First-principles data

Calculations on the band of the O-H stretch of OH bonded to Hf (the 2nd highest in wavenumber of 3 such; one mode per cell) at the reacting site before the step Hf-O-H* + SiMe3(NMe2) → Hf-O-SiMe3* + HNMe2 (earlier: HfCl4 binds at O-H and loses Cl as HCl, then H2O replaces the grafted group's Cl with OH, releasing HCl (three times)) on α-cristobalite SiO2(101) with 4.9 single silanols per nm² (1.6 nm² cell) with GGA-PBEsol (remark: not checked against measurements) yield an infrared intensity (per cell, field normal to the surface) of 1.0 km/mol.